First-principles data

DFT-HSE06 run on interstitial Si near the interface of SiO2 on Si(001) (model 3), 2.3 Å into the amorphous SiO2 from interface 1, bonded to 2 O + 2 Si at charge +2, bonded to 3 Si at charge -2 (remark: one site in one model; one charge is only metastable; includes a wider rearrangement of the stack; the defect moves or rebonds away from this site; not converged with the cell's size; its depth differs with its charge; this method missed its lab check; includes rebonding) finished: vertical charge transition level above the Si VBM (charge -1 → 0) = 0.85 eV, Franck-Condon shift in the final state of the -1 → 0 charge transition = 1.87 eV, mass-weighted distortion ΔQ (0/-1) = 24.9 amu^½ Å